Simulation summary

r2SCAN with HSE06 band edges predicts that a Cu contact on InAlP2(110) (remark: this method failed a lab check: a barrier's change between two contacts on one III–V crystal; this method failed a lab check: a barrier's change between two nitrides or other such compounds on Si or Ge) has an electron barrier of 1.11 eV and a hole barrier of 1.12 eV.
r2SCAN+rVV10 with HSE06 band edges gives Y2GeO5(20-1) (C2/c) contacted by MgAu(110) (Pm-3m) (remark: this method failed a lab check: a barrier's change between two metals on one substrate) an electron barrier of 1.40 eV and a hole barrier of 4.46 eV.
r2SCAN with HSE06 band edges predicts that a CoSi2 contact on Si(111), with interfacial Ge (remark: this method failed its lab check) has an electron barrier of 0.45 eV and a hole barrier of 0.67 eV.
r2SCAN+rVV10 with HSE06 band edges predicts that GaSb(110) (F-43m) contacted by Sm(0001) (P6_3/mmc) (remark: this method failed a lab check: a barrier's change between two metals on one substrate; 4f levels left out) has an electron barrier of 0.36 eV and a hole barrier of 0.25 eV.